We ran DFT-r2SCAN on Y<sub>3</sub>Cu<sub>2</sub> in Cmmm and found that its compression modulus is 59 GPa.
We ran DFT-r2SCAN on Y<sub>4</sub>NiMn<sub>3</sub>O<sub>12</sub> in P-1 and found that its compression modulus is 187 GPa.
When ScTi<sub>5</sub>N<sub>6</sub> in C2/m is calculated with DFT-r2SCAN, the compression modulus is 281 GPa.
When Cr2F5 in C2/c is calculated with DFT-r2SCAN, the compression modulus is 48 GPa.
We ran DFT-r2SCAN on Ni21B6Sb2 in Fm-3m and found that its compression modulus is 233 GPa.
When AlRu<sub>2</sub>O<sub>6</sub> in P4<sub>2</sub>/mnm is calculated with DFT-r2SCAN, the compression modulus is 253 GPa.
When MnPd<sub>2</sub> in Pnma is calculated with DFT-r2SCAN, the compression modulus is 154 GPa.
When Y2O2Te in I4/mmm is calculated with DFT-r2SCAN, the compression modulus is 86 GPa.
When Cs2V5O13 in I4mm is calculated with DFT-r2SCAN, the compression modulus is 19 GPa.
When Ti<sub>4</sub>ZnSi<sub>7</sub> in I-4m2 is calculated with DFT-r2SCAN, the compression modulus is 135 GPa.
When Fe<sub>5</sub>Pt<sub>3</sub> in Cmmm is calculated with DFT-r2SCAN, the compression modulus is 201 GPa.
We ran DFT-r2SCAN on Ba3Ni6V2O8(AsO4)4 in P1 and found that its compression modulus is 71 GPa.